cubic Cs2KMoF6 (Fm-3m), wavelength: 165 by HSE06 with independent particles, at long wavelengths → HSE06 independent-particle refractive index in the long-wavelength limit 1.52, long-wavelength birefringence in the independent-particle approximation with HSE06 bands 0.000